Calculated properties

r2SCAN on HSE06 geometries run on InP, vacancy–selenium complex (Va_P–Se_P), charge +1, spin 1/2, about C1 symmetry, nucleus: Se with 4 In at 2.67 to 3.10 Å, part of the defect, 6.17 Å from the atom with the most spin (remark: this charge is never the stable one; the isotropic part lacks core polarization; in a test radical the isotropic part was over 25% off the all-electron value) finished: isotropic ⁷⁷Se hyperfine coupling constant = 136 MHz, ⁷⁷Se dipolar hyperfine constant T (A∥ = A_iso + 2T) = 4.89 MHz
r2SCAN on HSE06 geometries run on Si, selenium–aluminum complex (Se_Si–Al_Si), charge 0, spin 1/2, about C3v symmetry, nucleus: Se with 3 Si at 2.50 to 2.51 Å and 1 Al at 2.55 Å, part of the defect, 2.5 Å from the atom with the most spin (remark: probably depends on the cell's size; the isotropic part lacks core polarization; in a test radical the isotropic part was over 25% off the all-electron value) finished: isotropic ⁷⁷Se hyperfine coupling constant = 1270 MHz, ⁷⁷Se dipolar hyperfine constant T (A∥ = A_iso + 2T) = 17.7 MHz